Simulation summary

Q: What does r2SCAN ΔSCF on r2SCAN+rVV10 geometries give for a surface Si atom (bonded to Cl and 2 Si, and to O of the adsorbate; 1.9 Å below the adsorbate-free surface's top heavy atom; one of 2 alike) beside reacted SOCl2 (split into Cl2S (with no bond to the surface) and O (on Si)) on chlorine-passivated Si(100)-2×1 surface with a single Cl on every dimer atom (0.85 nm⁻² coverage) (remark: its lab check passed, but had no case like this; other products may be lower)?
A: The core-level Si 2p3/2 binding energy (from the vacuum level of the adsorbate-free surface, calibrated to one measured line) is 106.60 eV, the core-level Si 2p3/2 binding-energy shift (relative to the substrate's own line) is 1.68 eV, the initial-state part of the Si 2p3/2 shift (relative to the substrate's own line) is 1.05 eV and the final-state (screening) part of the Si 2p3/2 shift (relative to the substrate's own line) is 0.63 eV.

Task: estimate the r2SCAN+rVV10 result for the reaction Te(C2H5)2(g) → TeC2H5* + C2H5* (dissociative adsorption; TeC2H5 goes to the As atom and C2H5 to the Al atom) at two bonded surface atoms (bare Al and bare As) on bare AlAs (110) surface (simulation cell of area 1.36 nm²).
Answer: change in the cell's outward dipole (at the transition state, from the surface before the step) 0.57 e Å and change in the cell's outward dipole (with the products adsorbed, from the surface before the step) 0.42 e Å

Q: What does r2SCAN+rVV10 give for a single Au adatom on uncoated RuAl(110) (remark: this method missed its lab check on barriers; the program warned about an electronic state; the slab's magnetism may be an artefact)?
A: The hopping diffusion barrier in the easiest direction is 0.287 eV.

Task: estimate the RPBE on r2SCAN geometries result for Ta in solid solution in MoC (#187) (Δμi ≤ 0 and vacancy E_f ≥ 0 as the only bounds on the rich limits, no limits from other compounds) (remark: not checked against measurements; this route is in doubt).
Answer: equilibrium activation energy of diffusion as an interstitial, from its most stable site (Mo-rich) 12.27 eV and equilibrium activation energy of diffusion as an interstitial, from its most stable site (C-rich) 12.64 eV

Task: estimate the LC-ωPBE-D3(BJ)/SMD//B3LYP-D4 with no outer waters result for the aqueous conversion of [Te(C6H4O2)(OH)2] (seesaw, singlet, ligand bound by 2 phenolic O) to [Te(C6H4O2)(OH)2(H2O)] (square pyramidal, singlet, ligand bound by 2 phenolic O) (balanced by liquid water; ligand, in any protonation state: catecholate) (remark: not checked against measurements).
Answer: standard Gibbs energy change at 25 °C 10.8 kJ/mol

Q: What does HISS give for a vanadium dopant on a boron site in zincblende BN (total spin moment of 1 μB in the +1 charge state and 2 μB in the 0 charge state) (remark: such values missed their lab check)?
A: The relaxation energy (charge +1, from the geometry of charge 0) is 0.56 eV, the Huang Rhys factor (charge +1, from the geometry of charge 0) is 4.7, the effective phonon energy (charge +1, along the +1/0 configuration coordinate) is 109 meV, the relaxation energy (charge 0, from the geometry of charge +1) is 0.59 eV, the Huang Rhys factor (charge 0, from the geometry of charge +1) is 4.8 and the effective phonon energy (charge 0, along the +1/0 configuration coordinate) is 112 meV.

Q: What does DFT (r2SCAN) give for an O atom (bonded to 4 In; 2.70 Å from the defect) at interstitial H (charge -1; as H on metal; nearest metals In at 1.8 Å, In at 1.9 Å, Zn at 2.2 Å, Zn at 3.5 Å and In at 3.5 Å) in a-InZnO (In:Zn = 5:1) (remark: not checked against measurements; a learned potential made the glass; usually not the lowest form at this charge; without the cell's charged background, about 0.2 eV higher per unit of positive charge; with the core hole its sign may differ)?
A: The initial-state O 1s binding-energy shift (relative to its element's mean in the defect-free film) is -0.47 eV and the initial-state O 1s binding-energy shift (relative to the same atom without the defect) is -0.16 eV.

Q: What does DFT (PBEsol) give for Mg-doped monoclinic HfO2 (P21/c) with 3.12% of cation sites doped, charge-compensating O vacancies on 1.56% of O sites and uncompensated O vacancies on a further 1.56% (zero stress, one Hf31MgO62 special quasirandom structure (SQS)) (remark: not checked against measurements)?
A: The shortest edge of the pseudocubic cell is 5.098 Å, the middle edge of the pseudocubic cell is 5.166 Å and the longest edge of the pseudocubic cell is 5.265 Å.

Task: estimate the r2SCAN+rVV10 result for a free-standing (001) film of 6 cation layers cut from monoclinic (P21/c) Hf0.5Zr0.5O2 (Hf and Zr in alternate planes, 2×1 cell, bare, doped with 2 In for Hf and 1 O vacancy per 53 Å² cell, dopants in the second cation layer at the face with the lower vacuum level before doping) (remark: not checked against measurements; includes a lasting rearrangement of the host; the k-mesh can miss a band edge).
Answer: ionisation energy (face with the higher vacuum level before doping) 8.01 eV, ionisation energy (face with the lower vacuum level before doping) 7.90 eV, electron affinity (face with the higher vacuum level before doping) 4.38 eV, electron affinity (face with the lower vacuum level before doping) 4.27 eV and theoretical band gap (counting any surface states) 3.63 eV

Task: estimate the r2SCAN-D4//ωB97X-D3(BJ) result for the gas-phase dissociation SbCl2(OiPr) → SbCl2 + OiPr (remark: not checked against measurements).
Answer: bond dissociation energy at 0 K 3.03 eV

Q: What does PBE0-D3(BJ)//ωB97X-D3(BJ) give for the product complex of the gas-phase protolysis PtF6 + CH3CH(CH3)OH → Pt(CH3CH(CH3)O)F5 + HF (triplet state) (remark: not checked against measurements; strong spin-orbit coupling is left out)?
A: The enthalpy at 298 K relative to the separated reactants is -179.2 kJ/mol.

Task: estimate the LAK ΔSCF on r2SCAN geometries result for a Zn atom (with a share of the trapped electrons; neighbours O at 1.96, 2.07 and 2.07 Å; nearest metal Zn at 2.75 Å; 1.81 Å from the defect) at an O vacancy with one H 3.3 Å away (charge -1; as H on metal; the missing O was bonded to 2 In and 2 Zn; the metals nearest to the vacant site are In at 1.6 Å, Zn at 1.8 Å, Zn at 2.0 Å, Zn at 2.3 Å and Zn at 3.6 Å) in a-In–Ga–Zn–O with cation ratio In:Ga:Zn = 5:1:6 (remark: not checked against measurements; a learned potential made the glass; it may ionize in a larger cell; metals trap two of the electrons, and in HSE06 such forms are almost never as stable as charge +1; without the cell's charged background, about 0.2 eV higher per unit of positive charge).
Answer: core-level Zn 2p binding-energy shift (relative to its element's mean in the defect-free film) -0.23 eV

Task: estimate the DFT (r2SCAN) result for Sn on the Al site at the (112)[1-10] symmetric tilt grain boundary of θ-CuAl2 (1.21 solute atoms/nm²) (remark: not checked against measurements; may include another fault beside the boundary; a lower structure may exist).
Answer: segregation energy from the same sort of site in bulk CuAl2 (negative if bound) (most stable site) -0.29 eV

Q: What does DD-PBE0 on HSE06 geometries give for the vacancy-fluorine pair (V_Mg–F_O) in MgO (charge +1, spin 1, about Cs symmetry, nucleus: O with 6 Mg at 2.05 to 2.14 Å, 5.91 Å from the atom with the most spin) (remark: HSE06, which gave the structure, may spread the hole too far)?
A: The isotropic ¹⁷O hyperfine coupling a is -1.05 MHz, the axial ¹⁷O hyperfine coupling b (A∥ = a + 2b) is -2.23 MHz, the quadrupole coupling eQVzz/h of ¹⁷O is -0.66 MHz and the net spin on the atom (in its Voronoi cell) is 0.023 electrons.

Q: What does G0W0@r2SCAN + r2SCAN+rVV10 relaxation energies give for Ti on Sb's site in BiSbTe3 (P2/m) (an ordered alloy) (remark: an unsure finite-size correction; spin-orbit coupling matters here, and is left out; less sure for a partly filled d or f shell; not converged with the cell's size; not checked against measurements)?
A: The transition level above valence band (+1/0) is 0.52 eV.

Task: estimate the LAK on r2SCAN geometries result for a Ga atom (bonded to 5 O at 1.86 to 2.23 Å) in a-GaZnO (Ga:Zn = 1:1) (no defects, quench #4) (remark: such values missed their lab check; a learned potential made the glass).
Answer: quadrupole coupling C_Q of ⁷¹Ga -16.5 MHz

Task: estimate the DD-PBE0 on HSE06 geometries result for a selenium dopant on an oxygen site (Se_O) in β-Ga2O3 (charge +3, spin 1/2, on the O site with 3 Ga at a mean 1.91 Å, about C1 symmetry, nucleus: Se with 1 O at 1.78 Å and 3 Ga at 2.51 to 2.89 Å, part of the defect and with the most spin) (remark: this charge is never the stable one; the isotropic part lacks core polarization).
Answer: isotropic ⁷⁷Se hyperfine coupling a 35.2 MHz and axial ⁷⁷Se hyperfine coupling b (A∥ = a + 2b) 364 MHz

Task: estimate the r2SCAN+rVV10 on rev-vdW-DF2 geometries result for an ordered monolayer of the thiol C8H18S (R-SH → RS* + ½ H2, R = octyl) on Cu(110) (clean surface) (molecules packed at 5.58 per nm², 1 to a cell) (remark: not checked against measurements).
Answer: work function of the uncoated surface 4.55 eV

Q: What does r2SCAN+rVV10 give for ferroelectric orthorhombic (Pca2_1) Hf0.5Zr0.5O2(111) sandwiched between short-circuited Pt(111) electrodes (6 cation planes thick, ordered alloy, fcc Pt strained to fit the film, abrupt single-domain model, polarization counted from cubic fluorite, with 1/2 O removed for each outermost cation at its top interface, polarized away from the top interface) (remark: not checked against measurements)?
A: The out-of-plane zero-field polarization of the structure in the film's middle (counted from cubic fluorite) is 33.2 μC/cm², the electric displacement field in the film's middle is 33.9 μC/cm², the out-of-plane strain in the film's middle (relative to the bulk at the same in-plane lattice) is -0.1 % and the mean out-of-plane polar cation-anion offset in the bulk is 0.17 Å.

Task: estimate the r2SCAN+rVV10//rev-vdW-DF2 result for the loss of one Cl atom from adsorbed RhCl3 to the Rh(111) surface, leaving RhCl2* and Cl*, at a hydrogen precoverage of 11.9 atoms per nm² (A = 1.01 nm²) (remark: the same calculation in rev-vdW-DF2 missed its lab check on clean surfaces' barriers; the slab's lower magnetic state isn't used; the clean surface's value is doubtful).
Answer: energy of the transition state less that on the clean surface, both relative to the gas 1.24 eV

Q: What does HSE06 on r2SCAN geometries give for an In atom (bonded to 5 O; 3.65 Å from the defect) at an O vacancy (charge +2; the missing O was bonded to 2 In and 2 Zn; nearest metals In at 2.2 Å, Zn at 2.3 Å, Zn at 2.5 Å, In at 2.7 Å and Zn at 2.9 Å) in a-InZnO (In:Zn = 1:1) (remark: such values missed their lab check, which had only other elements; a learned potential made the glass; includes a lasting rearrangement of the glass)?
A: The quadrupole coupling C_Q of ¹¹⁵In is 364 MHz.

Q: What does LAK on r2SCAN geometries give for a Zn atom (bonded to 4 O; 3.56 Å from the defect) at an O vacancy holding two H (charge 0; as two H on metals; the missing O was bonded to 4 Zn; nearest metals Zn at 1.9 Å, Zn at 1.9 Å, Zn at 2.3 Å, Zn at 2.4 Å and Zn at 3.1 Å) in a-InZnO (In:Zn = 1:5) (remark: such values missed their lab check; a learned potential made the glass)?
A: The quadrupole coupling C_Q of ⁶⁷Zn is 23.6 MHz.

Q: What does ωB97X-D3(BJ) give for the gas-phase protolysis of Rh(hfac)(CO)2 by CH3OH to Rh(CH3O)(CO)2 + H(hfac) (Hhfac: hexafluoroacetylacetone (enol), hfac: hexafluoroacetylacetonate)?
A: The Rh-O distance (new bond in the first product) is 1.88 Å, the Rh-O Mayer bond order (new bond in the first product) is 0.69, the Hirshfeld charge on the Rh in the first product is 0.31 e, the H-O distance (new bond in the second product) is 0.99 Å and the H-O Mayer bond order (new bond in the second product) is 0.88.

Task: estimate the ωB97M-V/C-PCM//B3LYP-D4 result for the hydrolysis of the Si–C bond of Si(OH)3-CH3 (a low-k organosilicate cluster model) in aqueous solution (cluster + 6 explicit waters, pure water medium, dissociative) (remark: this method missed its lab check).
Answer: Gibbs energy barrier at 25 °C (largest rise from the reactants or any minimum reached first) 201.1 kJ/mol and log10 of the Eyring rate per bond in s⁻¹ (25 °C, in pure water) -22.4